DFT results

Within r2SCAN+rVV10, RbRuH2Cl8 (P-1) is found to have an effective electron mass at 5° to the [01−1] direction of 20 m₀ and a CB effective mass m_e* at 14° from the a* direction of 24 m₀.

C₁₀H₁₂ClNO (P-1, #2) was studied in r2SCAN+rVV10, where its CB effective mass m_e* at 2° from the a* direction equals 1.6 m₀, its electron effective mass at 9° from the normal to the ac plane equals 2.4 m₀ and its electron effective mass m_e* at 2° from c equals 6.8 m₀.

Within r2SCAN+rVV10, C₁₇H₁₄ClNO₂ (P-1, #2) is found to have a m_e* (6° from [100]) of 1.7 m₀ and an electron effective mass along the b axis of 7.4 m₀.

Within r2SCAN+U, Sr₃LaCo₂O₈ (Cm, #8) is found to have an electron effective mass along c of 2.0 m₀ and an electron effective mass along the b axis of 5.9 m₀.

Within r2SCAN+rVV10, Ba₂BiAlSe₅ (Cmc2₁, #36) is found to have a m_e* along a of 0.20 m₀, an electron effective mass along c of 2.2 m₀ and an electron effective mass along the b axis of 6.4 m₀.

Within r2SCAN, Rb2MnSc2S6 (C2/m) is found to have an electron effective mass along the b axis of 2.4 m₀, a CB effective mass m_e* at 8° from the a* direction of 3.9 m₀ and an electron effective mass m_e* at 8° from c of 8.8 m₀.

Within r2SCAN+rVV10, Fe2VS3 (P21/m) is found to have an electron effective mass along the b axis of 4.5 m₀ and an electron effective mass m_e* at 2° from c of 5.5 m₀.

Ta₃SeIBr₆ (P3m1, #156) was studied in r2SCAN+rVV10, where its conduction-band effective mass parallel to the ab plane equals 8.9 m₀ and its electron effective mass along c equals 1.2 m₀.

Within r2SCAN, NaOsO2F2 (P21/c) is found to have an electron effective mass m_e* at 2° from c of 0.77 m₀, an electron effective mass along the b axis of 5.0 m₀ and a CB effective mass m_e* at 2° from the a* direction of 15 m₀.

Within r2SCAN+rVV10, BaGeAs2 (I-42d) is found to have a conduction-band effective mass parallel to the ab plane of 0.33 m₀ and an electron effective mass along c of 0.43 m₀.

Within r2SCAN+rVV10, Tl₄Y₃NpSe₈ (R-3m, #166) is found to have a conduction-band effective mass parallel to the ab plane of 0.61 m₀ and an electron effective mass along c of 4.5 m₀.

ordered Ba₀.₇₅Sr₀.₂₅MoO₄ (P1, #1) was studied in r2SCAN, where its effective electron mass at 19° to the [11−1] direction equals 2.4 m₀, its effective electron mass at 18° to the [1−11] direction equals 2.5 m₀ and its effective electron mass at 24° to the [1−1−1] direction equals 36 m₀.

Within r2SCAN, double perovskite Ca₂LuNbO₆ is found to have an electron effective mass along the b axis of 1.1 m₀, a CB effective mass m_e* at 6° from the a* direction of 1.3 m₀ and an electron effective mass m_e* at 6° from c of 1.4 m₀.

CuAuF₅ (P-1, #2) was studied in r2SCAN, where its electron effective mass m_e* at 26° from c equals 1.3 m₀ and its m_e* at 26° from b equals 2.2 m₀.

CrHBr4 (C2/c) was studied in r2SCAN+U+rVV10, where its effective electron mass m*_e (∥ [101]) equals 1.3 m₀, its effective electron mass at 3° to the [10−1] direction equals 13 m₀ and its electron effective mass along the b axis equals 18 m₀.

CuC₄NH₃I (P-1, #2) was studied in r2SCAN+rVV10, where its effective electron mass at 5° to the [1−1−1] direction equals 1.8 m₀, its CB effective mass m_e* at 19° from the a* direction equals 7.0 m₀ and its effective electron mass at 4° to the [01−1] direction equals 18 m₀.